* hydroxylated wurtzite ZnO(10-10), with 3.0 terminal OH, 3.0 bridging OH and 3.0 H2O per nm², Al atom (in C2H6Al; bonded to 2 C, and to 2 O of the surface) of the adsorbed product of the step O-H* + AlMe3 → O-AlMe2* + CH4, coverage 0.75 per nm²: PBEsol ΔSCF on r²SCAN+rVV10 geometries (remark: not checked against measurements; the product may have lower forms) Al 2p3/2 BE shift from Al bound to 3 C in gas-phase TMA -1.87 eV
* alpha-alumina, Mg atom occupying an Al lattice site next to a Si atom occupying an Al lattice site (MgAl–SiAl), charge +1, spin 1/2, about C1 symmetry, nucleus: Al with 6 O at 1.83 to 2.05 Å, 2.05 Å from the atom with the most spin: DFT-HSE06 (remark: the isotropic part lacks core polarization) smallest-magnitude principal value of the ²⁷Al hyperfine tensor -7.54 MHz, intermediate-magnitude principal component of A(²⁷Al) -9.90 MHz, largest-magnitude principal value of the ²⁷Al hyperfine tensor -10.3 MHz
* amorphous Ga2O3, Ga atom (neighbours O at 1.79, 1.83, 1.86 and 2.02 Å; nearest metal Ga at 2.82 Å; 2.17 Å from the defect) at an O vacancy (charge +1; the missing O was bonded to 3 Ga; nearest metals Ga at 1.9 Å, Ga at 2.2 Å, Ga at 3.1 Å, Ga at 3.1 Å and Ga at 3.2 Å): DFT-r2SCAN (remark: not checked against measurements; a learned potential made the glass; this method's Ga and In couplings were 30 to 70% too small in two measured radicals; the isotropic part lacks core polarization; this form is never the stable one in HSE06) Ga-69 isotropic HFCC 86.7 MHz, principal hyperfine parameter Aii(⁶⁹Ga), smallest by absolute value 81.1 MHz, ⁶⁹Ga hyperfine coupling Ayy (intermediate-magnitude principal value) 81.5 MHz, largest-magnitude principal value of the ⁶⁹Ga hyperfine tensor 97.5 MHz
* C-doped Pca2₁ ZrO2 with C substituting on 3.12% of the anion sublattice and compensating O vacancies on 3.12% of O sites, stress-free, Zr32C2O60 cell, lowest unconstrained path found for polarization reversal in 32 formula units: r²SCAN+rVV10 volume per cation at the transition state 34.24 Å³, computed electronic band gap (at the transition state) 2.28 eV
* HfS2, P-3m1 phase, with 5.56% of S replaced by N (1.7 × 10^21 cm^-3), bulk layered crystal, periodic array of neutral dopants, at the undoped r2SCAN+rVV10 lattice, no spin-orbit coupling: LAK on r²SCAN+rVV10 geometries (remark: not checked against measurements) E_VBM − EF 0.237 eV, conduction band edge energy measured from the Fermi level 2.117 eV
* tungsten disilicide, surface step with line direction [001] on the (110) plane, C11b structure, unreconstructed, one layer high, from the vicinal (320) surface with terraces 11.3 Å wide: r²SCAN+rVV10 on rescaled PBEsol geometries (remark: this method missed its lab check) step energy per repeat unit along the edge 1090 meV, formation energy per unit length of step edge 139.8 meV/Å
* amorphous In-Zn-O with In:Zn = 5:1, Zn atom (neighbours O at 1.96, 2.03, 2.12 and 2.34 Å; H at 1.72 Å; nearest metal Zn at 2.85 Å; 1.72 Å from the defect) at an O vacancy holding two H (charge 0; as two H on metals; the missing O was bonded to 2 In and 1 Zn; nearest metals Zn at 1.9 Å, In at 2.2 Å, In at 2.4 Å, Zn at 3.2 Å and In at 3.4 Å): LAK ΔSCF on r²SCAN geometries (remark: not checked against measurements; a learned potential made the glass; the structure isn't a minimum in HSE06) Zn 2p BE shift vs. mean Zn BE of the defect-free film 0.54 eV
* a Ga vacancy near the interface of pseudomorphic Al0.25Ga0.75N on GaN(0001), 1.6 Å into the Al0.25Ga0.75N from interface 1, the Ga face, (0001), of GaN against Al0.25Ga0.75N, at a site bonded to 4 N: DFT-HSE06 (remark: one site in one model) net spin moment of the cell at charge -3 0.00 Bohr magnetons, smallest N-N interatomic distance across the vacant site (charge state -3) 3.50 Å
* rhombohedral bismuth telluride, Ru atom occupying a Bi lattice site (RuBi): r²SCAN+rVV10 (remark: the spin is unsure) number of unpaired electrons per defect of charge +1 2, number of unpaired electrons per defect of charge 0 1, number of unpaired electrons per defect of charge -1 0.0, Ru site-projected magnetic moment inside the PAW augmentation sphere, defect charge +1 1.04 Bohr magnetons, Ru site-projected magnetic moment inside the PAW augmentation sphere, defect charge 0 0.69 Bohr magnetons
* (100)-oriented Si0.5Ge0.5 (2×1 surface reconstruction, termination of 1 H/dimer atom), recoil ejection of GeH from the surface, kick 50° from the outward normal at a random open azimuth to the group GeH as a whole, which has 2 Ge-Ge and 1 Ge-Si bonds to the surface and whose Ge lies 1.45 Å below the highest atom, 1.22 nm² cell at 0 K: DFT-r2SCAN mean Ge-Ge anchoring bond length, pre-kick 2.45 Å, pre-recoil Ge–Si bond distance between the kicked species and the surface 2.45 Å, initial Ge-H bond length within the group 1.54 Å, Σq_Bader of the group before the kick -0.08 e
* silicon [Fd-3m, cubic], Ag dopant at an Si lattice site, 1/2⟨110⟩{001} Lomer edge dislocation,, Burgers vector 1/2⟨110⟩, line along ⟨110⟩, glide plane (001), core structure: 5/7 ring, one defect per 15.4 Å of line: HSE06 on r²SCAN geometries (remark: not checked against measurements; the crystal between the cell's cores is strongly sheared) -1/-2 charge-state transition energy in the bulk crystal, away from the dislocation, referenced to the bulk valence band edge 1.13 eV
* scission of surface-bound Mo(CH2CHCHCH2)3 into surface-bound Mo(CH2CHCHCH2)2 and CH2CHCHCH2 on Mo(110) predosed with O to 11.4 atoms/nm², 1.75 nm² cell: optB88-vdW//rev-vdW-DF2 (remark: the same calculation in rev-vdW-DF2 missed its lab check on clean surfaces' barriers; the layer has a lower arrangement that the search missed; the barrier may be far too high, as the path may not begin at the reactant's lowest pose; the layer rearranges into a higher form than its reference, and a lower one may exist; any barrier to entering the layer is left out; only an estimate, as no saddle converged) apparent activation barrier, referenced to the gas-phase reactant -0.04 eV